Crystal, Symmetry, Theory, Modulus of rigidity [GPa], Modulus of elasticity [GPa]
Rb3Au4, Cmcm, PBEsol, 12, 30